Calculated properties

## MgAg₃Ga₃, (101̄1) slab, approximately 13 Å thick, indexed in the ordered unit cell, with Cu on the outermost Ag sites
HSE results
remark: doubtful
density of states within about 0.2 eV of the Fermi level: 0.241 states/eV per atom

## Ti₄GaC₂As(112̄0) slab in P6̄m2, no. 187, 4.6 Å thin film
GGA-PBEsol results
density of states within about 0.2 eV of the Fermi level: 0.680 states/eV per atom

## CdSnBi₂ in I4̄2d, no. 122
r2SCAN+SOC results
density of states within about 0.2 eV of the Fermi level: 0.121 states/eV per atom

## Ba₂SrZn₂Ga₂(112̄0) slab in R3̄m, no. 166, 4.5 Å thin film
optB88-vdW results
density of states within about 0.2 eV of the Fermi level: 0.916 states/eV per atom

## Mg₃Y₃RhPd₂(101̄0) slab in P6̄2m, no. 189, 6.3 Å thin film
GGA-PBEsol results
remark: doubtful
density of states within about 0.2 eV of the Fermi level: 0.687 states/eV per atom

## Sr₅Ca₂(001) slab in C2/c, no. 15, 15.9 Å thin film
WC results
density of states within about 0.2 eV of the Fermi level: 1.270 states/eV per atom

## PtNi₂ in C2/m, no. 12
r2SCAN+rVV10 results
density of states within about 0.2 eV of the Fermi level: 1.173 states/eV per atom
spin polarisation near the Fermi level: -73.08 %
largest spin moment on one atom: 0.903 μB

## Ba2AuSi in R3m, (11-20) surface, 8.9 Å film
r2SCAN+SOC results
density of states within about 0.2 eV of the Fermi level: 0.617 states/eV per atom

## Zr₂TaSe₅Te in Cm, no. 8, freestanding sheet, thickness of 2 layers
r2SCAN+D3(BJ)-ATM results
density of states within about 0.2 eV of the Fermi level: 0.357 states/eV per atom

## Hf₃Si(100) slab in I4/mmm, no. 139, 8.2 Å thin film
r²SCAN results
density of states within about 0.2 eV of the Fermi level: 0.972 states/eV per atom

## CrRuIrGa(110) slab in F4̄3m, no. 216, 6.3 Å thin film
r²SCAN results
remark: not the ground state; doubtful
density of states within about 0.2 eV of the Fermi level: 0.651 states/eV per atom
spin polarisation near the Fermi level: 29.60 %
largest spin moment on one atom: 2.975 μB

## ScPtNiGa(101̄0) slab in P6₃mc, no. 186, 10.8 Å thin film
r²SCAN results
density of states within about 0.2 eV of the Fermi level: 0.523 states/eV per atom